DFT results

crystal, space group, case, theory, remark, result
ScZrS, "P4/nmm, tetragonal", "(100) surface, film 9.0 angstroms in thickness", AM05, doubtful: it includes the strain energy of another functional's geometry, surface energy per unit area 1.52 J m⁻²
HfZr3S8, P2/m, "sheet, 1 layer", HSE03, -, CBM depth below vacuum 5.14 eV
SrZn3, "C2/m, monoclinic", "(100) surface, film 10.6 angstroms in thickness", BEEF-vdW, doubtful: it includes the strain energy of another functional's geometry, surface energy per unit area 0.70 J m⁻²
CaCoPdGe2, "I-4m2, tetragonal", "(100) surface, film 4.1 angstroms in thickness", GGA-PBEsol, -, E_vac − EF 4.11 eV